AgI [Fm-3m], (331) surface / r2SCAN+rVV10 / E_surf 0.28 J m⁻²
monoclinic Mo15CdMg8O32 [Cm, monoclinic] / r2SCAN+U / bulk modulus K 153 GPa
tetragonal SnAl3MgN5 [I-4, tetragonal], (312)-oriented surface / DFT (r2SCAN) (remark: may be polar) / E_surf 2.64 J m⁻²
tetragonal LiKO [P4/nmm, tetragonal] / hybrid DFT (HSE06) / theoretical band gap Eg 4.49 eV
Zr3Be2Pb2Si2 [P-3m1] / DFT (r2SCAN) / G-modulus 58 GPa / E 144 GPa
triclinic AlIn14Sb3As12 [P1, triclinic] / hybrid DFT (HSE06) / net magnetic moment μ 0.00 μB per atom
monoclinic GaZn3Mg8Se12 [Cm, monoclinic], (40-1)-oriented surface / DFT (r2SCAN) / E_surf 0.43 J m⁻²
tetragonal SnZn3Li2S6 [P-421m, tetragonal], (103)-oriented surface / DFT (r2SCAN) / E_surf 0.51 J m⁻²
monoclinic TaSbO5 [Cc, monoclinic] / hybrid DFT (HSE06) / theoretical smallest direct gap 4.25 eV / theoretical band gap in the presence of spin-orbit coupling 4.25 eV
monoclinic AlGa2P3HCl [C2/m, monoclinic] / r2SCAN+rVV10 / volume 20.1 Å3/atom
orthorhombic Mg2GeSiN4 [Pmn21, orthorhombic], neutral nitrogen monovacancy (V_N), μ_N at the N-rich limit / DFT (r2SCAN) / E_form 3.96 eV
monoclinic Nb5S8 [C2/m, monoclinic] / r2SCAN+rVV10 (remark: the magnetic order is undecided) / maximum local magnetic moment 0.12 Bohr magnetons / magnetisation μ0M 0.02 T / absolute DOS spin polarization at EF 5 % / energy by which FM order is favored over the best competing order 1 meV per magnetic atom
Cu4CdZnGe2O8 [P2], (010) surface / DFT (r2SCAN) / E_surf 0.76 J m⁻²
trigonal B14C12N13 [P-3, trigonal] / DFT (r2SCAN) / net magnetic moment μ 0.00 μB per atom
monoclinic AlScPbS4 [C2/m, monoclinic] / DFT (r2SCAN) / mass density 3.93 g/cm3 / E_coh per atom 4.58 eV/atom
orthorhombic Pt2UTh [Pmmn, orthorhombic] / DFT (r2SCAN) / ΔHf -1.07 eV/atom